Calculated properties

Q: What does mTASK give for Li4Sr4As3P in Pm?
A: The electron effective mass m* is 0.53 mₑ.

Q: What does PBEsol give for GaAl$_{5}$SbAs$_{5}$ in Pmm2?
A: The electron effective mass m* is 0.19 mₑ.

Q: What does PBEsol give for Bi4Se3O4 in Amm2?
A: The electron effective mass m* is 0.38 mₑ.

Q: What does HSE06 give for RbTlI$_{2}$ in R$\bar{3}$m?
A: The electron effective mass m* is 0.43 mₑ.

Q: What does LDA give for a 2D form of W$_{2}$S$_{2}$SeTe in Cm (layer number N = 1)?
A: The electron effective mass m* is 0.43 mₑ.

Task: estimate the PBEsol result for K2PuCl6 in C2/m (remark: doubtful).
Answer: electron effective mass m* 3.81 mₑ

Q: What does r2SCAN give for Li3ClI2 in Imm2?
A: The electron effective mass m* is 0.41 mₑ.

Task: estimate the r2SCAN result for Y3Sc2AlN6 in C2/m (remark: doubtful).
Answer: electron effective mass m* 0.27 mₑ

Task: estimate the r2SCAN result for anti-Ruddlesden–Popper Ca$_{4}$As$_{2}$O in I4/mmm.
Answer: electron effective mass m* 0.30 mₑ

Q: What does SOGGA give for Li2MgTiO4 in I-4m2 (remark: doubtful)?
A: The electron effective mass m* is 0.73 mₑ.

Q: What does rVV10 give for Pb$_{4}$At$_{7}$I in Cm?
A: The electron effective mass m* is 0.20 mₑ.

Q: What does r2SCAN give for ordered Mg$_{0.5}$Cd$_{0.5}$Te in I$\bar{4}$2d?
A: The electron effective mass m* is 0.16 mₑ.

Q: What does r2SCAN+rVV10 give for a 2D form of PbGe$_{2}$Br$_{6}$ in C2/m (layer number N = 1)?
A: The electron effective mass m* is 0.31 mₑ.

Q: What does PBEsol give for Bi2MoO6 in C2/m (remark: doubtful)?
A: The electron effective mass m* is 4.99 mₑ.

Q: What does MS-PBEl give for Al4GaInP2Sb4 in Cm?
A: The electron effective mass m* is 0.20 mₑ.

Q: What does WC give for Na$_{5}$HCl$_{4}$ in I4/mmm?
A: The electron effective mass m* is 0.40 mₑ.

Task: estimate the LAK result for a sheet of NiO2 in R-3m (1 layer).
Answer: electron effective mass m* 0.93 mₑ

Q: What does r2SCAN give for Cu$_{2}$HfSe$_{2}$Te in C2/m?
A: The electron effective mass m* is 0.74 mₑ.

Task: estimate the r2SCAN+D3(BJ) result for a 2D form of Sb$_{2}$SSeI$_{2}$ in Pm (2-layer stack).
Answer: electron effective mass m* 0.33 mₑ

Task: estimate the r2SCAN result for MgCdZnTe$_{3}$ in Cm.
Answer: electron effective mass m* 0.14 mₑ

Q: What does r2SCAN give for Mg2Cd3S3Se2 in R3m?
A: The electron effective mass m* is 0.19 mₑ.

Task: estimate the r2SCAN result for Ca$_{2}$GeS$_{4}$ in Fddd.
Answer: electron effective mass m* 0.61 mₑ

Task: estimate the mBEEF result for Ge$_{2}$O$_{3}$ in R$\bar{3}$.
Answer: electron effective mass m* 1.32 mₑ

Q: What does HISS give for Rb2TiCl4Br2 in I4/mmm (remark: doubtful)?
A: The electron effective mass m* is 2.52 mₑ.